Formula & Symmetry & Case & Theory & Remark & Result \\
\hline
cubic silicon & Fd$\bar{3}$m & B substituting for Si at the 90° Shockley partial, Burgers vector 1/6⟨112⟩, line along ⟨110⟩, glide plane (111), core structure: glide set, with the double-period reconstruction, one defect per 15.4 Å of line & r2SCAN & this method missed its lab check & binding energy to the dislocation (positive if they attract, charge -1) 0.40 eV \\
cubic gallium arsenide & F$\bar{4}$3m & Zn interstitial at the As-core 90° Shockley partial dislocation, Burgers vector 1/6⟨112⟩, line along ⟨110⟩, glide plane (111), core structure: glide set, with the double-period reconstruction, one defect per 16.0 Å of line & r2SCAN & this method missed its lab check in Si; the core shifts or is rebuilt, so it depends on the defects' spacing & binding energy to the dislocation (positive if they attract, charge 0) 1.69 eV \\
SiC & P63mc & O on C's site at the C core of the basal 30° Shockley partial, 4H polytype, Burgers vector 1/3⟨1-100⟩, line along ⟨11-20⟩, glide plane (0001), core structure: glide set, with its core atoms paired along the line, one defect per 12.3 Å of line & HSE06 on r2SCAN geometries & the same calculation in r2SCAN missed its lab check in Si & binding energy to the dislocation (positive if they attract, Fermi level at mid-gap, charge 0 at the core and +2 in the bulk) 3.39 eV; binding energy to the dislocation (positive if they attract, charge +1) 3.70 eV; binding energy to the dislocation (positive if they attract, charge 0) 4.69 eV \\